{"formula": "PbSe (lead monoselenide)", "case": "(110) slab, thickness t ≈ 15 Å", "xc": "LAK", "E_vac − E_VBM [eV]": 4.52}
{"formula": "La2I3Br3", "sg": "P3", "case": "neutral O interstitial, 24-atom cell", "xc": "HSE06", "theoretical max. energy gap near EF [eV]": 2.929, "theoretical energy gap between occupied and unoccupied states [eV]": 2.929}